Ni7Sn (space group Fm-3m) | r2SCAN | total spin moment M_spin with spin–orbit coupling (SOC) 3.50 μB per formula unit
tetragonal Co2LaSbAs (space group P4/nmm) | r2SCAN | total spin moment M_spin with spin–orbit coupling (SOC) 1.32 μB per formula unit